Simulation summary

Formula  Space group  Case  Method  Remark  Result
baddeleyite (ZrO2)  -  C_O–La_Zr pair, charge 0, spin 1/2, on the O site with 4 Zr at a mean 2.21 Å, about C1 symmetry, nucleus: Zr with 6 O at 2.03 to 2.22 Å and 1 C at 2.54 Å, 2.54 Å from the atom with the most spin  r2SCAN on HSE06 geometries  -  C_Q(⁹¹Zr) -33.0 MHz; ∫(ρ↑ − ρ↓) dV over the atom's Voronoi cell 0.059 electrons
HfZrO4  Pc  La on Zr's site next to W on Hf's site, polar orthorhombic phase, Hf and Zr in alternate (001) planes, charge 0, spin 1/2, about C1 symmetry, nucleus: Zr with 7 O at 2.03 to 2.26 Å, 3.48 Å from the atom with the most spin  DFT-HSE06  not checked against measurements  C_Q(⁹¹Zr) 15.8 MHz; electric field gradient asymmetry parameter 0.71
ZrSiO4  I41/amd  P_Si–H_i pair, charge -1, spin 1/2, about C1 symmetry, nucleus: Zr with 8 O at 2.20 to 2.36 Å, with the most spin  DD-PBE0 on HSE06 geometries  not checked against measurements; this charge is never the stable one  C_Q(⁹¹Zr) -48.4 MHz